Lu2 Ru1 (I4/mcm, no. 140) / DFT-r2SCAN / computed band gap 0.00 eV
eulytine-type bismuth orthogermanate / DFT-HSE06 / computed band gap 4.96 eV; vs experiment: band gap = 4.1 eV (eulytite, 298 K, approximate)